Within r²SCAN, FeTiBa2O6 (Fm-3m) is found to have an average DOS within approximately ±0.4 eV of the Fermi level of 0.171 states/eV per atom, a spin polarization near E_F of 85.92 % and a largest local magnetic moment (spin contribution) of 3.467 μ_B. W replacing Zr (site 2 of 2) in NbZr4C5 (I4/mmm) (W doping level: 25%) was studied in r²SCAN, where its average DOS within approximately ±0.4 eV of the Fermi level equals 0.309 states/eV per atom. Within vdW-DF2, Os replacing Fe (next to 7 Fe, 3 Ni and 4 P) in NiFe2P (P1) (1-in-16 replacement) is found to have an average DOS within approximately ±0.4 eV of the Fermi level of 0.814 states/eV per atom, a spin polarization near E_F of -22.62 %, a net spin magnetization integrated over the cell of 28.07 μ_B and a largest local magnetic moment (spin contribution) of 2.220 μ_B. Within OFR2, TiMoSiGe (Pmm2) is found to have an average DOS within approximately ±0.4 eV of the Fermi level of 0.620 states/eV per atom. Within MS-B86bl, a neutral Rh vacancy in Hf2Rh (Fd-3m) (24-atom cell) is found to have an average DOS within approximately ±0.4 eV of the Fermi level of 0.933 states/eV per atom. Within HSE, a neutral Ge-on-Pd antisite (site 3 of 3) in Pd5RuGeSi2 (Amm2) (periodic cell with 36 atoms) is found to have an average DOS within approximately ±0.4 eV of the Fermi level of 0.269 states/eV per atom. Within mBEEF, a neutral vacant Sr site in Al2AgMgSr (Imm2) (periodic cell with 25 atoms) is found to have an average DOS within approximately ±0.4 eV of the Fermi level of 0.470 states/eV per atom. Within r2SCAN+rVV10, Cu substituting for Ir (site 2 of 2) in V3MnIr4 (Cmmm) (1 in 16) (remark: doubtful) is found to have an average DOS within approximately ±0.4 eV of the Fermi level of 0.727 states/eV per atom, a spin polarization near E_F of -21.01 %, a net spin magnetization integrated over the cell of 1.513 μ_B and a largest local magnetic moment (spin contribution) of 3.401 μ_B. Within GGA-PBEsol, Lu replacing Y in ZnCo3Y2Ge4 (C222) (1-in-6 replacement) is found to have an average DOS within approximately ±0.4 eV of the Fermi level of 0.701 states/eV per atom, a spin polarization near E_F of -10.00 % and a largest local magnetic moment (spin contribution) of 0.570 μ_B. Zn replacing In in MnCuIn2S4 (I-42m) (1-in-8 replacement) was studied in HSE (remark: doubtful: the cells may differ in a second way, such as a distortion that only some of them made, so their differences needn't come from the stated change), where its average DOS within approximately ±0.4 eV of the Fermi level equals 0.110 states/eV per atom, its spin polarization near E_F equals -20.97 % and its net spin magnetization integrated over the cell equals 19.66 μ_B. Within r2SCAN+SOC, Ru5Ta (C2/c) is found to have an average DOS within approximately ±0.4 eV of the Fermi level of 0.949 states/eV per atom. Within r2SCAN-L, a neutral Al-on-Ca antisite in Al4Ga3MgCa2 (P-4m2) (periodic cell with 30 atoms) is found to have an average DOS within approximately ±0.4 eV of the Fermi level of 0.294 states/eV per atom. Within r2SCAN+rVV10, a neutral Te vacancy (site 3 of 4) in Mo3VTe8 (Pmm2) (24-atom cell) (remark: doubtful) is found to have an average DOS within approximately ±0.4 eV of the Fermi level of 0.313 states/eV per atom, a spin polarization near E_F of -2.74 %, a net spin magnetization integrated over the cell of 1.136 μ_B and a largest local magnetic moment (spin contribution) of 1.678 μ_B. Within r²SCAN, a neutral Zn-on-Co antisite in ZnCoSrP (P4/nmm) (periodic cell with 32 atoms) is found to have an average DOS within approximately ±0.4 eV of the Fermi level of 0.515 states/eV per atom, a spin polarization near E_F of 6.50 %, a net spin magnetization integrated over the cell of 3.792 μ_B and a largest local magnetic moment (spin contribution) of 0.699 μ_B. Within r²SCAN, Re substituting for Co in Co (Fm-3m) (1 in 27) is found to have an average DOS within approximately ±0.4 eV of the Fermi level of 0.839 states/eV per atom, a spin polarization near E_F of -51.70 %, a net spin magnetization integrated over the cell of 45.96 μ_B and a largest local magnetic moment (spin contribution) of 1.895 μ_B. Within r2SCAN+rVV10, potassium copper fluoride (Pm-3m) is found to have an average DOS within approximately ±0.4 eV of the Fermi level of 0.338 states/eV per atom.